First-principles data

| Crystal | Case | Theory | Remark | Result |
|---|---|---|---|---|
| Si on the Ru site at the Σ3 (112)[11̄0] symmetric tilt grain boundary of CsCl-type RuAl | areal solute density 4.59 atoms/nm² | r2SCAN meta-GGA | the solute changed the boundary's structure | nearest-neighbour Si–Ru spacing (minimum) 2.38 Å; nearest-neighbour Si–Al spacing (minimum) 2.57 Å; Bader charge of the Si solute -0.21 e; grain boundary expansion relative to the clean boundary, measured along the boundary normal 0.04 Å |
| Si at the (11-23)[1-100] symmetric tilt grain boundary in hcp Ru | substituting for Ru, 3.63 solute atoms per nm² | r2SCAN meta-GGA | the solute changed the boundary's structure | nearest-neighbour Si–Ru spacing (minimum) 2.32 Å; Bader charge of the Si solute 0.72 e; grain boundary expansion relative to the clean boundary, measured along the boundary normal -0.10 Å |